compound & space group & case & functional & calculated minimum direct energy gap [eV] \\
\hline
InB7N8 & Amm2 & at 4 GPa & GFN1-xTB (tight binding) & 0.698 \\